Calculated properties

GeSSe (P21/m) was studied in rVV10, where its density of states within about 0.2 eV of the Fermi level equals 0.178 states/eV per atom, its shear modulus (Hill average) equals 18.50 GPa, its Young's modulus (Hill average) equals 47.76 GPa and its Poisson's ratio (Hill average) equals 0.291.
Pd6Ag2B (Fm-3m) was studied in HSE06 (remark: doubtful), where its density of states within about 0.2 eV of the Fermi level equals 0.198 states/eV per atom.